When L10 NiFe (P4/mmm) (+1.5% biaxial strain in the (110) plane, other dimensions held) is calculated with EAM (force field), the lowest optical-branch frequency at the BZ center (negative for an imaginary mode) is 288.7 1/cm.
We ran DFT-r2SCAN on Ca₂La₄Sn₂CN (No. 139) and found that its lattice parameter a is 7.300 angstrom, its unit-cell parameter c is 9.979 angstrom, its crystal density is 5.616 g/cc and its nearest-neighbor distance averaged over all atoms is 2.743 angstrom.
We ran DFT-r2SCAN on gupeiite (Fe₃Si) (remark: without LO-TO splitting) and found that its maximum zone-center phonon frequency (no LO-TO splitting) is 346 1/cm.
We ran PBEsol+U on Mg₂GeSiN₄ (No. 82) and found that its computed VBM–CBM gap is 3.4 eV.
We ran EAM (force field) on Ti₈Pd (No. 139) (remark: doubtful: it relaxed to a cell whose proportions differ from the given one's by over 8%; without LO-TO splitting) and found that its maximum zone-center phonon frequency (no LO-TO splitting) is 257 1/cm.
When CuPt-ordered InAlP₂ (-3% biaxial strain in the (0001) plane, other dimensions held) is calculated with DFT-PBEsol, the lowest optical-branch frequency at the BZ center (negative for an imaginary mode) is 65.07 1/cm.
We ran DFT-PBEsol on Ga₂Sb (No. 194) (+1.2% uniaxial strain along [0001]) (remark: without LO-TO splitting) and found that its maximum zone-center phonon frequency (no LO-TO splitting) is 143 1/cm.
When Bi2Te5 (Fdd2) is calculated with DFT-HSE06, the computed VBM–CBM gap is 0.6 eV.
When Tl2Ga3P3S3 (Pm) is calculated with PET-OMAD-S+D3(BJ) (machine-learned potential), the compression modulus is 46 GPa.
When Cd₃ZnTe₄ (No. 25) is calculated with DFT-r2SCAN, the hole effective mass mh* harmonically averaged over directions is 0.215 m0.
We ran DFT-HSE06 on MoPt₂ (No. 139) (on the lattice of TaPt2) and found that its density of states N(E) averaged over approximately EF ± 0.2 eV is 0.364 states/eV per atom and its Fermi-surface average of vF is 3.240 10⁵ m/s.
We ran DFT-r2SCAN on MgSO₄ (No. 141) and found that its computed VBM–CBM gap is 6.8 eV.
When SrCaWMoO₈ (No. 82) is calculated with PET-OMat-S (machine-learned potential), the V/N is 14 Å³/atom.
We ran DFT-r2SCAN on CdHg₂Se₃ (No. 156) and found that its lowest optical-branch frequency at the BZ center (negative for an imaginary mode) is 19.46 1/cm.
We ran DFT-HSE06 on Ca₂LaTaO₆ (No. 12) and found that its average distance from the Ca site to its 5 nearest neighbors is 2.387 angstrom.
We ran PET-OMat-S (machine-learned potential) on CaZr₂Ni₂ (No. 139) and found that its compression modulus is 84 GPa.
We ran GFN1-xTB (tight binding) on Ga₂AlP₃ (No. 119) (+0.75% biaxial strain in the (001) plane) and found that its V/N is 22 Å³/atom.
When MgCd₃STe₃ (No. 160) is calculated with DFT-r2SCAN, the hole effective mass mh* harmonically averaged over directions is 0.273 m0.
When Ti₅Cu (No. 65) is calculated with HISS, the density of states N(E) averaged over approximately EF ± 0.2 eV is 0.696 states/eV per atom.
We ran PET-MAD-S 1.6+D3(BJ) (machine-learned potential) on MgHg₄SSeTe₃ (No. 8) and found that its lowest optical-branch frequency at the BZ center (negative for an imaginary mode) is 13.10 1/cm.
We ran DFT-PBEsol on Rb₂H₂Te (No. 15) (-0.8% biaxial strain in the (100) plane) and found that its computed minimum direct band gap is 3.154 eV.
We ran DFT-r2SCAN on GaAl₂InAs₂PSb (No. 6) and found that its average electron effective mass is 0.08 m0.
When HfZrTiN₃ (No. 164) is calculated with MS-PBEl, the density of states N(E) averaged over approximately EF ± 0.4 eV is 0.340 states/eV per atom.
We ran DFT-r2SCAN on Y₂AlInO₆ (No. 8) (-2% biaxial strain in the (100) plane) and found that its lowest optical-branch frequency at the BZ center (negative for an imaginary mode) is 90.05 1/cm.